Simulation summary

Formula	Functional	Average Bader charge on W [e]	Average Bader charge on Re [e]
random bcc W0.75Re0.25 alloy	DFT (r2SCAN)	0.18	-0.53